Simulation summary

Calculations on the (20-1) surface plane of B-Ta2O5 (outermost layer O, subsurface O (out of 3 O), Ta, O, 2 O (out of 3 O) and Ta) with DFT (r2SCAN) yield an occupied surface-state energy relative to the VBM of 0.27 eV and a half the trace of the surface stress tensor (tensile positive) of -2.3 N/m.
Calculations on the (100) surface plane of β-NaAlO2 (outermost layer O, subsurface NaAl) with DFT (r2SCAN) yield an occupied surface-state energy relative to the VBM of 1.41 eV, an energy of the lowest unoccupied surface state below the CBM of 0.27 eV and a half the trace of the surface stress tensor (tensile positive) of -0.4 N/m.
With r2SCAN+U, we obtain for the (001) surface of SrW2O6 (space group C2/m) (ending in half a plane of Sr over 3 O) an occupied surface-state energy relative to the VBM of 0.15 eV and a half the trace of the surface stress tensor (tensile positive) of -0.9 N/m.
Calculations on the (11-20) surface plane of yttrium manganese gallium sulfide Y3MnGaS7 (space group P6_3) (outermost layer Y, subsurface YS2) with DFT (r2SCAN) yield an occupied surface-state energy relative to the VBM of 0.12 eV and a half the trace of the surface stress tensor (tensile positive) of 0.2 N/m.